crystal	symmetry	theory	result
trigonal Ga2InAs2Sb	#156	DFT (PBE)	minimum optical phonon frequency ω_min at the Γ point (imaginary modes negative) 34.16 cm⁻¹
Fe2CoPd	P4/mmm	DFT (PBE)	minimum optical phonon frequency ω_min at the Γ point (imaginary modes negative) 113.5 cm⁻¹
cubic AlAuLaMg	#216	DFT (PBE)	minimum optical phonon frequency ω_min at the Γ point (imaginary modes negative) 76.61 cm⁻¹
AuCu2Sn3	C2/m	PET-OMAD-S (machine-learned potential)	minimum optical phonon frequency ω_min at the Γ point (imaginary modes negative) 35.84 cm⁻¹
monoclinic Sb6SSe2Te6	#8	SevenNet-l3i5+D3(BJ) (machine-learned potential)	minimum optical phonon frequency ω_min at the Γ point (imaginary modes negative) 44.83 cm⁻¹
monoclinic MoTiN2O2	#12	DFT (PBEsol)	minimum optical phonon frequency ω_min at the Γ point (imaginary modes negative) 77.21 cm⁻¹; one-third of the trace of the high-frequency dielectric tensor 10.02; directionally averaged long-wavelength refractive index 3.165
GeBi2Te4	R3m	rVV10	minimum optical phonon frequency ω_min at the Γ point (imaginary modes negative) 32.83 cm⁻¹
rhombohedral Sn2GeSi	#160	MACE-MPA-0 (machine-learned potential)	minimum optical phonon frequency ω_min at the Γ point (imaginary modes negative) 52.37 cm⁻¹
trigonal GaInNAs	#156	DFT (PBE)	minimum optical phonon frequency ω_min at the Γ point (imaginary modes negative) 47.73 cm⁻¹
rhombohedral SnGeSeTe	#160	DFT-LDA	minimum optical phonon frequency ω_min at the Γ point (imaginary modes negative) 72.98 cm⁻¹
hexagonal YLa	#187	SevenNet-0 (machine-learned potential)	minimum optical phonon frequency ω_min at the Γ point (imaginary modes negative) 43.68 cm⁻¹
InGaS3	R32	SevenNet-l3i5+D3(BJ) (machine-learned potential)	minimum optical phonon frequency ω_min at the Γ point (imaginary modes negative) 46.57 cm⁻¹
hexagonal CrMo3N4	#187	PET-OMat-S (machine-learned potential)	minimum optical phonon frequency ω_min at the Γ point (imaginary modes negative) 103.9 cm⁻¹
hexagonal NbTiN2	#187	SevenNet-0 (machine-learned potential)	minimum optical phonon frequency ω_min at the Γ point (imaginary modes negative) 164.9 cm⁻¹
monoclinic AlGaAsSb	#8	DFT (PBE)	minimum optical phonon frequency ω_min at the Γ point (imaginary modes negative) 43.41 cm⁻¹
monoclinic AlGaInN3	#8	DFT (PBEsol)	minimum optical phonon frequency ω_min at the Γ point (imaginary modes negative) 135.1 cm⁻¹
TaNbSi	P3m1	MACE-MPA-0 (machine-learned potential)	minimum optical phonon frequency ω_min at the Γ point (imaginary modes negative) 94.97 cm⁻¹
tetragonal ZnRu2Si	#123	PET-OMAD-S (machine-learned potential)	minimum optical phonon frequency ω_min at the Γ point (imaginary modes negative) 109.9 cm⁻¹
cubic AlYLuMg	#216	PET-OMat-S (machine-learned potential)	minimum optical phonon frequency ω_min at the Γ point (imaginary modes negative) 126.0 cm⁻¹
orthorhombic BiAlNiPd	#31	PET-OMat-S (machine-learned potential)	minimum optical phonon frequency ω_min at the Γ point (imaginary modes negative) 63.18 cm⁻¹
tetragonal Cr2WTiC2	#99	DFT (PBEsol)	minimum optical phonon frequency ω_min at the Γ point (imaginary modes negative) 144.6 cm⁻¹
PbSiN2	P3m1	PBE+D3(BJ)	minimum optical phonon frequency ω_min at the Γ point (imaginary modes negative) 119.7 cm⁻¹
orthorhombic Ni3Fe2Mn	#47	MEAM (force field)	minimum optical phonon frequency ω_min at the Γ point (imaginary modes negative) 50.26 cm⁻¹
ZrCuSn2	P4/nmm	PET-OMat-S (machine-learned potential)	minimum optical phonon frequency ω_min at the Γ point (imaginary modes negative) 49.97 cm⁻¹